DFT results

We ran DD-RSH-CAM on C in an interstitial position (C<sub>i</sub>) in YAl<sub>3</sub>N<sub>4</sub> [Cm] (alloy with an ordered atomic arrangement) (remark: a lower state may be missing; this method missed its lab check) and found that its (4+/2+) defect level above the top of the valence band is 1.37 eV, its (4+/2+) defect level below the bottom of the conduction band is 2.90 eV, its (2+/+) defect level above the top of the valence band is 2.13 eV, its (2+/+) defect level below the bottom of the conduction band is 2.13 eV, its (-/2-) defect level above the top of the valence band is 3.56 eV and its (-/2-) defect level below the bottom of the conduction band is 0.71 eV.